First-principles data

Ba3Si6O12N2 (Cm), (22-1) facet; DFT-r2SCAN; surface energy: 0.98 J/m²
Li2MgBr4 (Cmmm); r2SCAN+rVV10; shear modulus: 16 GPa; Young's modulus: 40 GPa
Cs2Cu3Au3S4 (P-3m1); r2SCAN+rVV10; net moment: 0.00 μB per atom
Ru2Nb3O10 (Pna21), metal: Li, role: cathode; DFT-r2SCAN; mean voltage with Li down to 1.5 V: 2.52 V; capacity for Li down to 1.5 V: 293 mAh/g; change of volume with Li down to 1.5 V: 26 %
HfZr3O8 (P-42m); DFT-r2SCAN; computed band gap: 4.70 eV
HfZr4N6 (C2/m); DFT-r2SCAN; bulk modulus: 222 GPa
NbSbO4 (C2/c); DFT-HSE06; computed band gap: 3.20 eV [experiment: NbSbO4 (Pna21): band gap = 3.12 eV (powder)]
SrMgCl4 (I41/a); r2SCAN+rVV10; energy of formation: -2.54 eV per atom
SiB39P40 (P-4), H_i; r2SCAN+rVV10; binding energy of one added H atom: -2.09 eV; volume that one added H atom takes up: 7.5 Å³; change of the cell's net moment with one H atom added: 0.00 μB
HgGaO2 (C2/m); DFT-r2SCAN; density: 8.95 g/cm³; cohesive energy: 3.50 eV/atom; states at Fermi level: 0.035 per eV per atom
CaPtAl (Pnma), (101) facet; DFT-r2SCAN; surface energy: 0.84 J/m²
orthorhombic CuGeO3; r2SCAN+U+rVV10; largest atomic moment: 0.73 μB; magnetisation: 0.00 T; lead of parallel spins over the best other order: -13.9 meV per magnetic atom
LaCuSb2 (I4/mmm), (107) surface; DFT-r2SCAN; work function: 4.00 eV
ScHf7TiN11 (Cm); DFT-r2SCAN; volume: 11.7 Å³ per atom
VWNiPt3 (Pmmn), neutral Ni vacancy; DFT-r2SCAN; change of the net moment by a vacancy: 0.16 μB
Cs10AgBiCu4Nb4Te20 (C2); DFT-r2SCAN; density: 4.87 g/cm³; energy above competing phases: 37 meV/atom; cohesive energy: 3.25 eV/atom
BiIn2O3F3 (Pbcm); G0W0@r2SCAN (with r2SCAN's spin-orbit coupling added); computed least direct gap by G0W0 with spin-orbit coupling: 4.12 eV; computed excess of the least direct gap over the band gap by G0W0 with spin-orbit coupling: 0.00 eV
BaTa16Re6As4 (P4/mmm); r2SCAN+rVV10; computed band gap: 0.00 eV
Ba2Gd5Sb3Te4 (R-3m); DFT-r2SCAN; energy of formation: -1.62 eV per atom
Mg2RhAgSb2 (P-42m), (001) facet; DFT-r2SCAN (remark: on (001), next to Ag, Mg and Rh); barrier to splitting adsorbed H2 in r2SCAN: 1.09 eV; barrier to splitting gaseous H2 in r2SCAN: 0.97 eV; energy of H2's fragments side by side in r2SCAN: 0.16 eV; transition-state energy for splitting H2 in r2SCAN: 0.97 eV
InTa2S4 (Pmm2); DFT-r2SCAN; density: 6.47 g/cm³; cohesive energy: 5.41 eV/atom; states at Fermi level: 0.305 per eV per atom
Na2(BH4)Br (I41/a), (100) facet; r2SCAN+rVV10; semilocal ionisation energy: 6.80 eV; semilocal electron affinity: 0.65 eV
Si4Te5Se3 (I-4); DFT-HSE06; computed band gap: 2.50 eV
UZrC2 (R-3m); DFT-r2SCAN; net moment: 0.45 μB per atom